First-principles data

We ran MACE-MPA-0 (machine-learned potential) on PtLi3NaO4 (space group P1) and found that its VRH shear modulus G is 23.76 GPa, its isotropic Young's modulus in the Voigt–Reuss–Hill (VRH) scheme is 59.26 GPa, its highest Γ-point phonon frequency of the simulation cell is 622.8 cm^-1, its total energy minus that of the Cm configuration in which 58% of pairs are unlike is 96.57 meV per atom, its Poisson's ratio νH in the Hill approximation is 0.247 and its isotropic aggregate VP is 3.885 km/s.

When Zn3SbI3 (space group Pm) is calculated with PET-OMat-S (machine-learned potential), the VRH shear modulus G is 10.07 GPa, the isotropic Young's modulus in the Voigt–Reuss–Hill (VRH) scheme is 25.30 GPa, the Poisson's ratio νH in the Hill approximation is 0.256, the isotropic aggregate VP is 2.579 km/s, the isotropic aggregate VS is 1.478 km/s and the Debye temperature from elastic constants is 148.1 K.

We ran PET-OMAD-S (machine-learned potential) on SrCaPtCuAl4 (space group P1) and found that its VRH shear modulus G is 38.06 GPa, its isotropic Young's modulus in the Voigt–Reuss–Hill (VRH) scheme is 93.00 GPa, its highest Γ-point phonon frequency of the simulation cell is 340.5 cm^-1, its energy relative to the ordered Amm2 structure is 3.412 meV per atom, its Poisson's ratio νH in the Hill approximation is 0.222 and its isotropic aggregate VP is 4.591 km/s.

We ran MACE-MPA-0 (machine-learned potential) on AlB4Sb5 (space group Imm2) and found that its VRH shear modulus G is 42.66 GPa, its isotropic Young's modulus in the Voigt–Reuss–Hill (VRH) scheme is 112.5 GPa, its Poisson's ratio νH in the Hill approximation is 0.318, its HV (empirical estimate) is 6.442 GPa, its isotropic aggregate VP is 5.370 km/s and its isotropic aggregate VS is 2.773 km/s.

We ran PBEsol on Mg3MnO4 (space group Cmmm) and found that its VRH shear modulus G is 99.70 GPa, its isotropic Young's modulus in the Voigt–Reuss–Hill (VRH) scheme is 247.3 GPa, its maximum site-projected spin moment is 4.212 μ_B, its Poisson's ratio νH in the Hill approximation is 0.240, its isotropic aggregate VP is 8.426 km/s and its isotropic aggregate VS is 4.926 km/s.

We ran SevenNet-l3i5 (machine-learned potential) on Pd2CoFe (space group Pmmm) and found that its VRH shear modulus G is 88.15 GPa, its isotropic Young's modulus in the Voigt–Reuss–Hill (VRH) scheme is 228.3 GPa, its Poisson's ratio νH in the Hill approximation is 0.295, its isotropic aggregate VP is 5.467 km/s, its isotropic aggregate VS is 2.949 km/s and its Debye temperature from elastic constants is 412.4 K.

When AgRaSF (space group P4/nmm) is calculated with PBEsol, the VRH shear modulus G is 25.93 GPa, the isotropic Young's modulus in the Voigt–Reuss–Hill (VRH) scheme is 67.85 GPa, the elastic stiffness c11 is 101.8 GPa, the elastic stiffness c12 is 32.96 GPa and the elastic stiffness c13 is 46.97 GPa.

We ran PET-OMat-S (machine-learned potential) on Au5NiP (space group P4/mmm) and found that its VRH shear modulus G is 21.33 GPa, its isotropic Young's modulus in the Voigt–Reuss–Hill (VRH) scheme is 60.39 GPa, its elastic stiffness c11 is 146.4 GPa, its elastic stiffness c12 is 102.4 GPa, its elastic stiffness c13 is 108.3 GPa and its elastic stiffness c33 is 139.5 GPa.

We ran SevenNet-0 (machine-learned potential) on GaNiCr4C2 (space group P-6m2) and found that its VRH shear modulus G is 47.37 GPa, its isotropic Young's modulus in the Voigt–Reuss–Hill (VRH) scheme is 129.5 GPa, its elastic stiffness c11 is 195.8 GPa, its elastic stiffness c12 is 113.4 GPa, its elastic stiffness c13 is 155.6 GPa and its elastic stiffness c33 is 294.2 GPa.

We ran MACE-MPA-0+D3(BJ) (machine-learned potential) on RhBaO6Br (space group P312) and found that its VRH shear modulus G is 19.07 GPa, its isotropic Young's modulus in the Voigt–Reuss–Hill (VRH) scheme is 51.91 GPa, its elastic stiffness c11 is 95.81 GPa, its elastic stiffness c12 is 63.71 GPa, its elastic stiffness c13 is 35.16 GPa and its elastic stiffness c33 is 103.4 GPa.

We ran SevenNet-l3i5 (machine-learned potential) on Zr4HfC4As (space group I4/mmm) and found that its VRH shear modulus G is 110.6 GPa, its isotropic Young's modulus in the Voigt–Reuss–Hill (VRH) scheme is 278.4 GPa, its elastic stiffness c11 is 347.8 GPa, its elastic stiffness c12 is 154.1 GPa, its elastic stiffness c13 is 64.81 GPa and its elastic stiffness c33 is 468.5 GPa.

When ordered In0.8Al0.2P0.6Sb0.4 (space group Imm2) (using the In4AlAs3Sb2 cell parameters) is calculated with r²SCAN, the VRH shear modulus G is 29.27 GPa, the isotropic Young's modulus in the Voigt–Reuss–Hill (VRH) scheme is 71.94 GPa, the Poisson's ratio νH in the Hill approximation is 0.229, the isotropic aggregate VP is 4.265 km/s and the isotropic aggregate VS is 2.529 km/s.

We ran PET-OMat-S (machine-learned potential) on Pt8Cu (space group I4/mmm) (on the lattice of Rh8Cu) and found that its VRH shear modulus G is 95.71 GPa, its isotropic Young's modulus in the Voigt–Reuss–Hill (VRH) scheme is 264.5 GPa, its elastic stiffness c11 is 532.6 GPa, its elastic stiffness c12 is 253.3 GPa, its elastic stiffness c13 is 333.6 GPa and its elastic stiffness c33 is 444.6 GPa.

We ran r²SCAN on CdMg3CsP3 (space group Pmm2) (using the CsMg3CdAs3 cell parameters) and found that its VRH shear modulus G is 15.58 GPa, its isotropic Young's modulus in the Voigt–Reuss–Hill (VRH) scheme is 38.39 GPa, its Poisson's ratio νH in the Hill approximation is 0.232, its isotropic aggregate VP is 3.775 km/s and its isotropic aggregate VS is 2.230 km/s.

When TiMnRh2 (space group P4/mmm) is calculated with MACE-MPA-0 (machine-learned potential) (remark: not the ground state), the VRH shear modulus G is 56.76 GPa, the isotropic Young's modulus in the Voigt–Reuss–Hill (VRH) scheme is 155.0 GPa, the elastic stiffness c11 is 272.2 GPa, the elastic stiffness c12 is 111.2 GPa, the elastic stiffness c13 is 186.6 GPa and the elastic stiffness c33 is 220.4 GPa.

When Rb2SeCl6 (space group Fm-3m) is calculated with vdW-DF-C09, the VRH shear modulus G is 11.61 GPa, the isotropic Young's modulus in the Voigt–Reuss–Hill (VRH) scheme is 29.30 GPa, the elastic stiffness c11 is 31.35 GPa, the elastic stiffness c12 is 15.11 GPa and the elastic stiffness c44 is 14.75 GPa.

When Nb2VCr2N5 (space group P-1) (P-1 ordered phase) is calculated with MACE-MPA-0 (machine-learned potential), the VRH shear modulus G is 87.41 GPa, the isotropic Young's modulus in the Voigt–Reuss–Hill (VRH) scheme is 233.8 GPa, the highest Γ-point phonon frequency of the simulation cell is 556.8 cm^-1, the energy relative to the ordered C2/m structure is -25.75 meV per atom, the Poisson's ratio νH in the Hill approximation is 0.337 and the isotropic aggregate VP is 7.075 km/s.

When ordered Mo0.5W0.5Si2 (space group P4/nmm) is calculated with MACE-MPA-0 (machine-learned potential), the VRH shear modulus G is 189.0 GPa, the isotropic Young's modulus in the Voigt–Reuss–Hill (VRH) scheme is 461.8 GPa, the elastic stiffness c11 is 518.4 GPa, the elastic stiffness c12 is 188.5 GPa, the elastic stiffness c13 is 127.5 GPa and the elastic stiffness c33 is 566.6 GPa.

When AlRh2Pt3 (space group Cmmm) (using the Pt3Cu2Al cell parameters) is calculated with SevenNet-0 (machine-learned potential), the VRH shear modulus G is 46.43 GPa, the isotropic Young's modulus in the Voigt–Reuss–Hill (VRH) scheme is 132.1 GPa, the Poisson's ratio νH in the Hill approximation is 0.422, the isotropic aggregate VP is 4.633 km/s, the isotropic aggregate VS is 1.698 km/s and the Debye temperature from elastic constants is 237.8 K.

We ran r²SCAN on In6P4SbAs (space group C222) and found that its VRH shear modulus G is 30.65 GPa, its isotropic Young's modulus in the Voigt–Reuss–Hill (VRH) scheme is 78.81 GPa, its Poisson's ratio νH in the Hill approximation is 0.286, its HV (empirical estimate) is 4.627 GPa and its isotropic aggregate VP is 4.496 km/s.

We ran r²SCAN on HgS (mercury sulfide) (space group I-4m2) and found that its VRH shear modulus G is 14.59 GPa, its isotropic Young's modulus in the Voigt–Reuss–Hill (VRH) scheme is 40.42 GPa, its elastic stiffness c11 is 83.72 GPa, its elastic stiffness c12 is 38.40 GPa, its elastic stiffness c13 is 53.49 GPa and its elastic stiffness c33 is 68.43 GPa.

When NaK2NF6 (space group Fm-3m) is calculated with PBEsol, the VRH shear modulus G is 30.38 GPa, the isotropic Young's modulus in the Voigt–Reuss–Hill (VRH) scheme is 77.13 GPa, the elastic stiffness c44 is 24.12 GPa, the isotropic aggregate VS is 3.191 km/s and the Debye temperature from elastic constants is 452.5 K.

When InPt2Cr (space group P4/mmm) is calculated with PBEsol, the VRH shear modulus G is 77.68 GPa, the isotropic Young's modulus in the Voigt–Reuss–Hill (VRH) scheme is 204.3 GPa, the highest Γ-point phonon frequency of the simulation cell is 228.6 cm^-1, the maximum site-projected spin moment is 3.486 μ_B, the Poisson's ratio νH in the Hill approximation is 0.315 and the isotropic aggregate VP is 4.441 km/s.

We ran PET-OMat-S (machine-learned potential) on Ga6InN2As5 (space group Cm) and found that its VRH shear modulus G is 38.43 GPa, its isotropic Young's modulus in the Voigt–Reuss–Hill (VRH) scheme is 97.73 GPa, its Poisson's ratio νH in the Hill approximation is 0.272, its HV (empirical estimate) is 5.803 GPa, its isotropic aggregate VP is 4.742 km/s and its isotropic aggregate VS is 2.656 km/s.